DFT results

Crystal	Space group	Functional	Result
K₂AgRhBr₆	P3̄m1, No. 164	r²SCAN+rVV10	density 4.20 g/cm3; energy relative to the most stable decomposition products 33 meV atom⁻¹; energy of cohesion 3.04 eV per atom
Ba₄Zr₃O₁₀	I4/mmm, No. 139	DFT (r2SCAN)	density 6.10 g/cm3; energy relative to the most stable decomposition products 0 meV atom⁻¹; energy of cohesion 6.66 eV per atom
GaAlAsP	R3m, No. 160	DFT (r2SCAN)	density 3.90 g/cm3; energy relative to the most stable decomposition products 33 meV atom⁻¹; energy of cohesion 3.74 eV per atom
Zr3Al3C	Fd-3m	DFT (r2SCAN)	density 5.12 g/cm3; energy relative to the most stable decomposition products 79 meV atom⁻¹; energy of cohesion 5.70 eV per atom; total DOS at the Fermi energy 0.76 per eV per atom
Ta₂VSe₆	C2/m, No. 12	r²SCAN+rVV10	density 7.14 g/cm3; energy relative to the most stable decomposition products -9 meV atom⁻¹; energy of cohesion 5.14 eV per atom; total DOS at the Fermi energy 0.21 per eV per atom
LiBi₄Nb₃O₁₄	C2/c, No. 15	r²SCAN+rVV10	density 7.54 g/cm3; energy relative to the most stable decomposition products -8 meV atom⁻¹; energy of cohesion 5.52 eV per atom
Na₂AuZn	C2/m, No. 12	DFT (r2SCAN)	density 5.68 g/cm3; energy relative to the most stable decomposition products 29 meV atom⁻¹; energy of cohesion 1.99 eV per atom; total DOS at the Fermi energy 0.32 per eV per atom
SrTa₄O₁₁	P6₃22, No. 182	DFT (r2SCAN)	density 7.81 g/cm3; energy relative to the most stable decomposition products -15 meV atom⁻¹; energy of cohesion 7.28 eV per atom